At the r2SCAN-D4//ωB97X-D3(BJ) level, gaseous Sn(allyl)Cl3 (name: (allyl)trichlorotin) (remark: not checked against measurements) shows a VIE of 9.36 eV, an adiabatic ionisation energy to the rearranged cation of 8.80 eV, an electron affinity (vertical) of 0.60 eV and an EA (adiabatic, anion made up of loosely associated fragments) of 2.24 eV.

At the CCSD(T)//ωB97X-D3(BJ) level, gaseous BiBr2 (name: bismuth dibromide) (remark: not checked against measurements) shows a VIE of 8.04 eV, an adiabatic ionization potential of 8.06 eV, an electron affinity (vertical) of 2.07 eV, an adiabatic electron affinity (AEA) of 2.52 eV and an anion VDE of 3.48 eV.

At the PBE0-D3(BJ)//ωB97X-D3(BJ) level, gaseous Co(allyl) (name: (allyl)cobalt) (remark: not checked against measurements) shows a VIE of 6.69 eV, an adiabatic ionization potential of 6.59 eV and an electron affinity (vertical) of 0.75 eV.

According to r2SCAN-D4//ωB97X-D3(BJ), gaseous Ru(O)H (name: hydridooxoruthenium) (remark: not checked against measurements) has a VIE of 9.24 eV and an electron affinity (vertical) of 1.27 eV.

According to PBE0-D3(BJ)//ωB97X-D3(BJ), gaseous Co(PF3)2 (name: bis(trifluorophosphine)cobalt) (remark: not checked against measurements; the double hybrid and the other functionals disagree) has a VIE of 7.39 eV, an adiabatic ionization potential of 6.49 eV and an electron affinity (vertical) of 0.82 eV.

According to ωB97M-V//ωB97X-D3(BJ), gaseous AlCl2(OH2) (name: aquadichloroaluminium) (remark: not checked against measurements) has a VIE of 7.64 eV, an adiabatic ionization potential of 6.18 eV, an electron affinity (vertical) of 1.07 eV, an EA (adiabatic, anion made up of loosely associated fragments) of 2.07 eV and a vertical detachment energy (VDE) of the anion as a loosely bound fragment complex of 3.37 eV.

According to r2SCAN-D4//ωB97X-D3(BJ), gaseous ReH2 (name: rhenium dihydride) (remark: not checked against measurements; a ground state's spin is unsure) has a VIE of 8.75 eV, an adiabatic ionization potential of 7.51 eV, an electron affinity (vertical) of 1.13 eV and an adiabatic electron affinity (AEA) of 1.16 eV.

According to CCSD(T)//ωB97X-D3(BJ), gaseous Si(SiMe3)F2 (name: difluoro(trimethylsilyl)silicon) (remark: not checked against measurements) has a VIE of 7.75 eV, an electron affinity (vertical) of 0.97 eV, an adiabatic electron affinity (AEA) of 1.60 eV and an anion VDE of 2.11 eV.

According to B2GP-PLYP-D3(BJ)//ωB97X-D3(BJ), gaseous BH2F (name: fluoroborane) has a VIE of 12.62 eV and an adiabatic ionization potential of 11.84 eV.

At the B2GP-PLYP-D3(BJ)//ωB97X-D3(BJ) level, gaseous NbCl5(PH3) (name: pentachloro(phosphine)niobium) (remark: not checked against measurements) shows a VIE of 10.29 eV, an electron affinity (vertical) of 2.48 eV, an adiabatic electron affinity (AEA) of 2.86 eV and an anion VDE of 3.10 eV.

According to r2SCAN-D4//ωB97X-D3(BJ), gaseous IrClBr2 (name: dibromochloroiridium) (remark: not checked against measurements) has a VIE of 9.02 eV and an electron affinity (vertical) of 2.91 eV.

At the B2GP-PLYP-D3(BJ)//ωB97X-D3(BJ) level, gaseous GaH2 (name: gallium dihydride) (remark: not checked against measurements) shows a VIE of 7.96 eV, an adiabatic ionization potential of 6.95 eV, an electron affinity (vertical) of 0.65 eV, an adiabatic electron affinity (AEA) of 1.08 eV and an anion VDE of 1.45 eV.

According to ωB97M-V//ωB97X-D3(BJ), gaseous GeCl3(NHMe) (name: trichloro(methylamino)germane) (remark: not checked against measurements) has a VIE of 9.86 eV, an adiabatic ionization potential of 9.05 eV, an adiabatic electron affinity (AEA) of 1.46 eV and an anion VDE of 3.29 eV.

At the PBE0-D3(BJ)//ωB97X-D3(BJ) level, gaseous TaCl2(OH) (name: dichloro(hydroxo)tantalum) (remark: not checked against measurements; a ground state's spin is unsure) shows a VIE of 7.21 eV, an adiabatic ionization potential of 7.09 eV, an electron affinity (vertical) of 0.62 eV and an adiabatic electron affinity (AEA) of 0.92 eV.

At the r2SCAN-D4//ωB97X-D3(BJ) level, gaseous HfCpF2 (name: (cyclopentadienyl)difluorohafnium) (remark: not checked against measurements) shows a VIE of 6.97 eV, an adiabatic ionization potential of 6.82 eV, an electron affinity (vertical) of 0.34 eV, an adiabatic electron affinity (AEA) of 0.40 eV and an anion VDE of 0.45 eV.

According to CCSD(T)//ωB97X-D3(BJ), gaseous NbMe4 (name: tetramethylniobium) (remark: not checked against measurements) has a VIE of 6.47 eV, an adiabatic ionization potential of 6.20 eV, an electron affinity (vertical) of 0.38 eV, an adiabatic electron affinity (AEA) of 0.77 eV and an anion VDE of 1.02 eV.

At the ωB97M-V//ωB97X-D3(BJ) level, gaseous MoEtCl3 (name: trichloro(ethyl)molybdenum) (remark: not checked against measurements) shows a VIE of 8.57 eV, an adiabatic ionisation energy to the rearranged cation of 8.23 eV, an electron affinity (vertical) of 1.61 eV, an adiabatic electron affinity (AEA) of 2.40 eV and an anion VDE of 3.06 eV.

At the ωB97M-V//ωB97X-D3(BJ) level, gaseous pyrrole shows a VIE of 8.29 eV and an adiabatic ionization potential of 8.08 eV.

At the r2SCAN-D4//ωB97X-D3(BJ) level, gaseous SO2Br (name: bromodioxosulfur) (remark: not checked against measurements) shows a VIE of 10.73 eV, an adiabatic ionisation energy to the rearranged cation of 10.07 eV, an electron affinity (vertical) of 3.09 eV, an adiabatic electron affinity (AEA) of 3.96 eV and an anion VDE of 4.27 eV.

At the B2GP-PLYP-D3(BJ)//ωB97X-D3(BJ) level, gaseous GaPhCl2 (name: dichloro(phenyl)gallium) (remark: not checked against measurements) shows a VIE of 9.68 eV, an adiabatic ionization potential of 9.37 eV, an electron affinity (vertical) of 0.19 eV, an adiabatic electron affinity (AEA) of 1.23 eV and an anion VDE of 2.43 eV.

At the PBE0-D3(BJ)//ωB97X-D3(BJ) level, gaseous Nb(NH2) (name: amidoniobium) (remark: not checked against measurements) shows a VIE of 6.66 eV, an adiabatic ionization potential of 6.63 eV, an electron affinity (vertical) of 0.37 eV, an adiabatic electron affinity (AEA) of 0.39 eV and an anion VDE of 0.40 eV.

At the PBE0-D3(BJ)//ωB97X-D3(BJ) level, gaseous GeH2(NH3) (name: amminedihydridogermanium) (remark: not checked against measurements) shows a VIE of 7.84 eV, an adiabatic ionization potential of 7.26 eV, an EA (adiabatic, anion made up of loosely associated fragments) of 0.43 eV and a vertical detachment energy (VDE) of the anion as a loosely bound fragment complex of 1.37 eV.

At the ωB97M-V//ωB97X-D3(BJ) level, gaseous Fe(OH)2 (name: dihydroxoiron) (remark: not checked against measurements) shows a VIE of 9.52 eV, an adiabatic ionization potential of 9.17 eV, an electron affinity (vertical) of 0.91 eV, an adiabatic electron affinity (AEA) of 1.07 eV and an anion VDE of 1.21 eV.

According to PBE0-D3(BJ)//ωB97X-D3(BJ), gaseous TiOBr2 (name: dibromooxotitanium) (remark: not checked against measurements) has a VIE of 10.62 eV, an adiabatic ionization potential of 10.16 eV, an electron affinity (vertical) of 2.39 eV, an adiabatic electron affinity (AEA) of 2.65 eV and an anion VDE of 2.94 eV.